DFT results

Task: estimate the rev-vdW-DF2 result for Si(CH3)2/Pt(111).
Answer: nearest surface Pt distance from adsorbate Si 2.35 Å, C–H bond length in the adsorbate 1.10 Å and C–Si bond length in the adsorbate 1.88 Å